Simulation summary

| Formula | Space group | System | Functional | Remark | Result |
|---|---|---|---|---|---|
| Cs3PS3 | R3m | +0.75% uniaxial strain along [1-100] | DD-RSH-CAM | - | calculated smallest direct gap 4.449 eV |
| Lu<sub>2</sub>TaNbSe<sub>8</sub> | C2 | - | r2SCAN meta-GGA | - | volume per atom 24.2 Å³ per atom |
| Lu<sub>2</sub>Mn<sub>3</sub>NiSi<sub>4</sub> | C222 | - | HSE06 hybrid DFT | doubtful | formation energy -0.54 eV/atom |
| SrZn2F6 | C2/m | +1.2% biaxial strain in the (001) plane | DFT (PBEsol) | - | calculated energy gap 4.39 eV |
| GaAlAsSb | Pmm2 | -2.4% biaxial strain in the (001) plane | r2SCAN meta-GGA | - | volume per atom 25.2 Å³ per atom |
| Cu2Au2Ag | C2/c | +1.5% biaxial strain in the (001) plane, other dimensions held | r2SCAN meta-GGA | without LO-TO splitting | top zone-centre optical mode 193 1/cm |
| Mg<sub>3</sub>In<sub>2</sub>Se<sub>6</sub> | R3 | - | DFT (PBEsol) | - | formation energy -0.87 eV/atom |
| ScAuZnIn | F-43m | - | DFT (PBEsol) | doubtful: two programs disagree under PBEsol | electron-phonon resistivity at 300 K 16.7 μΩ-cm |